{"compound": "Nb2CN", "space_group": "No. 123", "system": "-1% biaxial strain in the (001) plane", "method": "PET-OMAD-S (machine-learned potential)", "volume [Å³/atom]": 10.6}
{"compound": "CaPb2", "space_group": "No. 194", "method": "r2SCAN meta-GGA", "volume [Å³/atom]": 32.2}